Simulation summary

| crystal | symmetry | system | theory | remark | result |
|---|---|---|---|---|---|
| Mg2CdSe3 | Cc | - | r2SCAN+rVV10 | - | r.m.s. amplitude of vibration of magnesium parallel to the a axis at 298 K 0.127 Å; square root of the b-axis mean-square displacement of Mg at 298 K 0.126 Å; √⟨u_c²⟩ of Mg at 298 K 0.127 Å; r.m.s. amplitude of vibration of cadmium parallel to the a axis at 298 K 0.137 Å; square root of the b-axis mean-square displacement of Cd at 298 K 0.137 Å; √⟨u_c²⟩ of Cd at 298 K 0.139 Å |
| Zn2SnGeP4 | I-4 | - | r²SCAN | - | polaron effective mass mp* (holes) 0.42 mₑ |
| Ba7PtAg4 | Cm | - | r²SCAN | - | electric field gradient Vzz at Pt 3.72 ×10²¹ V/m²; electric field gradient asymmetry η at the platinum nucleus 0.51 |
| La4SiO8 | Pnma | V_O, site 8d at 0.0 0.51 0.26 | r2SCAN with HSE06 band edges | - | (-/2-) double acceptor level below the conduction band 0.41 eV |
| LiMnVF6 | P42nm | - | r2SCAN+SOC | - | MAE density 0.11 MJ/m³; magneto-crystalline anisotropy energy E_MCA 0.036 meV per magnetic atom |
| Bi4Ge3O12(100)/TaON(100) | - | - | r2SCAN+rVV10 with HSE06 band edges | this method missed its lab check | conduction band offset of Bi4Ge3O12 with respect to TaON 0.80 eV |
| Sr3Ir2Sn4 | C2/m | Mössbauer signal from 193Ir nuclei | r²SCAN | - | Ir quadrupole splitting 1.50 mm/s; electric field gradient Vzz at Ir 9.14 ×10²¹ V/m²; electric field gradient asymmetry η at the iridium nucleus 0.63 |
| SrNi2Rh3 | P6/mmm | - | r2SCAN+SOC | - | orbital magnetic moment of nickel with spins along c 0.027 μ_B; orbital moment per Ni atom (M ∥ a) 0.026 μ_B |
| KHg2PdF8 | P-1 | - | r²SCAN | - | unsigned quadrupole coupling constant (QCC) of Hg 353 MHz; highest nuclear quadrupole resonance frequency of mercury 182 MHz |
| Mn–Sc–Co–P glass (47 at.% Mn, 15 at.% Sc, 14 at.% Co and 24 at.% P) | - | - | r²SCAN | a learned potential made the glass | harmonic specific heat at 100 K 0.273 J g⁻¹ K⁻¹; harmonic specific heat at 150 K 0.371 J g⁻¹ K⁻¹; harmonic specific heat at 200 K 0.424 J g⁻¹ K⁻¹; harmonic specific heat at 250 K 0.453 J g⁻¹ K⁻¹; harmonic specific heat at 300 K 0.471 J g⁻¹ K⁻¹; harmonic specific heat at 400 K 0.490 J g⁻¹ K⁻¹ |
| GeAs4Te7 | P-3m1 | electrons | r2SCAN+SOC | The undoped crystal's own electrons and holes change the coefficient by 10 μV/K or more up to 10¹⁸ per cm³ at 300 K, up to 10¹⁹ at 600 K and up to 10²⁰ at 900 K, and the second set's often at heavier doping and lower temperature too. Those values, of which some even have their sign reversed, hang on the gap, and on giving electrons and holes the same relaxation time. r2SCAN usually makes a gap too narrow | thermoelectric power at 900 K and a carrier density of 1e+18 cm⁻³ -7 μV K⁻¹; thermoelectric power at 900 K and a carrier density of 1e+19 cm⁻³ -33 μV K⁻¹ |
| RbMnH2Cl8 | P-1 | - | r2SCAN+U+rVV10 | - | total magnetic moment per atom 0.00 μB/atom |
| AuSn3As | C2/m | 197Au Mössbauer spectrum | r2SCAN+rVV10 | - | Au quadrupole splitting -1.27 mm/s; electric field gradient Vzz at Au -11.6 ×10²¹ V/m²; electric field gradient asymmetry η at the gold nucleus 0.42 |
| Ba3Te2Se | P-3m1 | holes | HSE06+SOC | - | peak relaxation-time-normalized power factor at 300 K with S at least 100 μV K⁻¹ in absolute value 5.1 ×10¹⁰ W/(m K² s) |
| RuSi2 | Cmce | - | GW (G0W0@r2SCAN) | - | calculated band gap Eg 0.91 eV |
| AgNb3O8 | Ibam | Cl on O's site, site 8j at 0.01 0.17 0, in equilibrium with the phases into which the crystal would decompose | r2SCAN with HSE06 band edges | further charges may be stable | E_f(q = +1, EF = E_VBM) 0.20 eV |
| ScRhIr2B | P4/mmm | - | r²SCAN | - | electric field gradient Vzz at Ir -15.4 ×10²¹ V/m²; electric field gradient asymmetry η at the iridium nucleus 0.30; unsigned quadrupole coupling constant (QCC) of Ir 305 MHz; highest nuclear quadrupole resonance frequency of iridium 155 MHz; electric field gradient Vzz at B 0.30 ×10²¹ V/m² |
| CsCr4VSe8 | P-1 | - | r²SCAN | - | enthalpy of formation -0.98 eV atom⁻¹ |
| CsPoF6 | R-3m | - | HSE | - | calculated band gap Eg 1.61 eV |
| Na2CaP4O12 | P4/nbm | at 300 K | r²SCAN | - | median phonon lifetime (heat-carrying modes) 2.8 ps |
| CaAg2O4 | I41/a | hole carriers | HSE06+SOC | - | maximum PF/τ at 300 K 18 ×10¹⁰ W/(m K² s); maximum PF/τ at 600 K 22 ×10¹⁰ W/(m K² s); maximum PF/τ at 900 K 22 ×10¹⁰ W/(m K² s) |
| Cu4AuZn4 | I4/mmm | Mössbauer signal from 197Au nuclei | r²SCAN | - | Au quadrupole splitting -0.35 mm/s; electric field gradient Vzz at Au -3.28 ×10²¹ V/m²; electric field gradient asymmetry η at the gold nucleus 0.00 |
| CsIrP | P4/nmm | - | r2SCAN+rVV10 | - | unsigned quadrupole coupling constant (QCC) of Ir 130 MHz; highest nuclear quadrupole resonance frequency of iridium 64.8 MHz; electric field gradient Vzz at P -3.73 ×10²¹ V/m²; electric field gradient asymmetry η at the phosphorus nucleus 0.00 |
| LaIrPdSn2 | P4/nmm | - | r²SCAN | - | electric field gradient Vzz at Ir 0.24 ×10²¹ V/m²; electric field gradient asymmetry η at the iridium nucleus 0.00 |
| Lu2Co12P7 | P-6 | - | r2SCAN+SOC | - | MAE density 0.051 MJ/m³; magneto-crystalline anisotropy energy E_MCA 0.013 meV per magnetic atom |
| Cu3TiO4 | C2/m | - | r2SCAN+U shifted to the HSE06 gap | - | refractive index extrapolated to infinite wavelength 2.47; high-frequency dielectric constant ε∞ 6.11; 589 nm refractive index 2.80; long-wavelength refractive-index anisotropy 0.276; double refraction for 589 nm light 0.426; optical absorption edge at 1 μm⁻¹ (direct transitions only) 2.33 eV |
| Mg2Zn3SeS4 | I-4m2 | - | r²SCAN | - | √⟨u_c²⟩ of S at 298 K 0.100 Å; rms thermal displacement of S atoms normal to the c axis at 298 K 0.096 Å |
| auerbakhite (Tl2MnAs2S5) | - | - | r2SCAN+SOC | - | orbital magnetic moment of manganese with spins along c 0.005 μ_B; orbital moment μL of Mn for b-axis magnetisation 0.005 μ_B |
| InSb3S6 | P21/m | - | HSE06+SOC | - | zero-doping Seebeck coefficient at 900 K in the third most conductive principal direction 217 μV K⁻¹ |
| CoAuS2 | P63/mmc | hole carriers | r2SCAN+SOC | The undoped crystal's own electrons and holes change the coefficient by 10 μV/K or more up to 10¹⁹ per cm³ at 600 K and up to 10²⁰ at 900 K, and the second set's often at heavier doping and lower temperature too. Those values, of which some even have their sign reversed, hang on the gap, and on giving electrons and holes the same relaxation time. r2SCAN usually makes a gap too narrow. HSE06 gives these bands a gap of 1.17 eV | maximum PF/τ at 900 K 33 ×10¹⁰ W/(m K² s) |
| double perovskite Sr2LuIrO6 | - | - | r²SCAN | - | electric field gradient Vzz at Ir -5.73 ×10²¹ V/m²; electric field gradient asymmetry η at the iridium nucleus 0.47; unsigned quadrupole coupling constant (QCC) of Ir 113 MHz; highest nuclear quadrupole resonance frequency of iridium 58.6 MHz |
| Sr2NbN3 | C2/c | Ti on Nb's site, in the growth that favours it most | r2SCAN with HSE06 band edges | - | E_f(q = 0, EF = E_VBM) 1.35 eV; E_f(q = -1, EF = E_VBM) 2.12 eV |